First-principles data

## substitutional nitrogen (N_O) near the interface in an amorphous SiO<sub>2</sub>-on-InGaZnO<sub>4</sub> stack, both layers amorphous, 6.5 Å into the amorphous InGaZnO4 from interface 1, at a site bonded to 1 Ga + 1 In + 1 Zn
HSE06 results
remark: one site in one model; one charge is only metastable; the glass itself may hold the carrier; includes a wider rearrangement of the stack; not converged with the cell's size; an unsure charge correction; this method missed its lab check
thermodynamic charge-state transition energy (+4/+3) measured from the valence band top of amorphous InGaZnO<sub>4</sub>: 2.88 eV
conduction band minimum of amorphous InGaZnO<sub>4</sub> minus the (+4/+3) charge transition level: -0.26 eV
thermodynamic charge-state transition energy (+4/+3) measured from the valence band top of amorphous SiO<sub>2</sub>: 3.23 eV
conduction band minimum of amorphous SiO<sub>2</sub> minus the (+4/+3) charge transition level: 4.24 eV